Simulation summary

HSE run on Ca4N2ClI (space group R-3m, No. 166), biaxial ε∥ = -2.4%, (11-20) plane finished: lattice constant a = 3.674 Å, lattice constant c = 40.67 Å, density = 3.610 g/cm³, mean distance to the nearest neighbour = 2.567 Å, shortest distance from Cl to its first shell of neighbours = 2.903 Å, longest distance from Cl to its first shell of neighbours = 2.941 Å
GGA-PBEsol run on GdVO4 (space group P4/nbm, No. 125), under uniaxial strain of -2% in the [110] direction finished: lattice constant a = 5.443 Å, lattice constant c = 4.765 Å, density = 6.407 g/cm³, mean distance to the nearest neighbour = 1.835 Å, shortest distance from Gd to its first shell of neighbours = 2.363 Å, longest distance from Gd to its first shell of neighbours = 2.393 Å [measured: unstrained GdVO4 (zircon, I41/amd): density = 5.48 g/cm³ (single crystal)]
r²SCAN run on Pd3Cu2Ge (space group Cmmm, No. 65), under uniaxial strain of -1% in the [010] direction finished: lattice constant a = 4.038 Å, lattice constant b = 11.69 Å, lattice constant c = 3.473 Å, density = 10.51 g/cm³, mean distance to the nearest neighbour = 2.592 Å, shortest distance from Ge to its first shell of neighbours = 2.574 Å
r²SCAN run on Mn5Fe (space group P-62m, No. 189) finished: lattice constant a = 4.255 Å, lattice constant c = 3.942 Å, density = 8.878 g/cm³, mean distance to the nearest neighbour = 2.426 Å, shortest distance from Fe to its first shell of neighbours = 2.424 Å, longest distance from Fe to its first shell of neighbours = 2.457 Å
r²SCAN run on CaYIr4 (space group F-43m, No. 216) finished: lattice constant a = 7.532 Å, density = 13.96 g/cm³, mean distance to the nearest neighbour = 2.815 Å, mean distance from Ir to its 6 nearest neighbours = 2.663 Å
HSE run on KTaO3 (space group Cmmm, No. 65) finished: lattice constant a = 5.857 Å, lattice constant b = 11.62 Å, lattice constant c = 3.939 Å, density = 6.642 g/cm³, mean distance to the nearest neighbour = 2.131 Å [measured: KTaO3 (cubic perovskite, Pm-3m): density = 7.012 g/cm³]
r2SCAN+rVV10 run on rhombohedral graphite (C) (space group R-3m, No. 166), biaxial ε∥ = -1.2%, (0001) plane finished: lattice constant a = 2.428 Å, lattice constant c = 9.966 Å, density = 2.352 g/cm³, mean distance to the nearest neighbour = 1.402 Å, shortest distance from C to its first shell of neighbours = 1.402 Å, longest distance from C to its first shell of neighbours = 1.402 Å [measured: unstrained C (graphite β, rhombohedral, R-3m): a = 2.461, c = 10.061 Å (hexagonal axes); unstrained C (lonsdaleite (hexagonal diamond), P63/mmc): density = 3.51 g/cm³ (calculated density)]
r²SCAN run on InGa2P3 (space group P3m1, No. 156), biaxial ε∥ = -0.8%, (0001) plane finished: lattice constant a = 3.926 Å, lattice constant c = 9.775 Å, density = 4.417 g/cm³, mean distance to the nearest neighbour = 2.381 Å, shortest distance from Ga to its first shell of neighbours = 2.347 Å, longest distance from Ga to its first shell of neighbours = 2.392 Å
HSE run on YCuSe2 (space group P3m1, No. 156) finished: lattice constant a = 4.093 Å, lattice constant c = 6.459 Å, density = 5.499 g/cm³, mean distance to the nearest neighbour = 2.542 Å [measured: YCuSe2 (trigonal, P-3): density = 5.57 g/cm³ (X-ray)]
r²SCAN run on CsRbHBr (space group R3m, No. 160) finished: lattice constant a = 4.706 Å, lattice constant c = 23.49 Å, density = 3.309 g/cm³, mean distance to the nearest neighbour = 3.251 Å, mean distance from Br to its 6 nearest neighbours = 3.502 Å
r²SCAN run on Ca3SbBrCl2 (space group P4/mmm, No. 123) finished: lattice constant a = 6.038 Å, lattice constant c = 5.931 Å, density = 3.016 g/cm³, mean distance to the nearest neighbour = 2.973 Å
r²SCAN run on TaPd (space group P4/nmm), -3% biaxial strain in the (001) plane finished: lattice constant a = 3.189 Å, lattice constant c = 6.329 Å, density = 14.83 g/cm³, mean distance to the nearest neighbour = 2.666 Å, shortest distance from Pd to its first shell of neighbours = 2.666 Å, longest distance from Pd to its first shell of neighbours = 3.236 Å
r²SCAN run on MgPb2Sn2Te5 (space group Imm2, No. 44) finished: lattice constant a = 4.484 Å, lattice constant b = 6.402 Å, lattice constant c = 22.50 Å, density = 6.756 g/cm³, mean distance to the nearest neighbour = 3.116 Å
r²SCAN run on MnNi7 (space group Fm-3m) finished: lattice constant a = 7.025 Å, density = 8.924 g/cm³, mean distance to the nearest neighbour = 2.484 Å, shortest distance from Mn to its first shell of neighbours = 2.484 Å, longest distance from Mn to its first shell of neighbours = 2.484 Å
r²SCAN run on Sr4Ti3O10 (space group I4/mmm), +1.6% biaxial strain in the (110) plane finished: lattice constant a = 3.918 Å, lattice constant c = 28.59 Å, density = 4.950 g/cm³, mean distance to the nearest neighbour = 2.124 Å, shortest distance from O to its first shell of neighbours = 1.959 Å, longest distance from O to its first shell of neighbours = 2.018 Å [measured: unstrained Sr4Ti3O10 (Ruddlesden-Popper, I4/mmm): a = 3.9, c = 28.1 Å]
rev-vdW-DF2 run on As2SSe2 (space group R-3m, No. 166), biaxial ε∥ = -2.25%, (0001) plane finished: lattice constant a = 3.667 Å, lattice constant c = 28.10 Å, density = 5.172 g/cm³, mean distance to the nearest neighbour = 2.626 Å, shortest distance from Se to its first shell of neighbours = 2.608 Å, longest distance from Se to its first shell of neighbours = 2.608 Å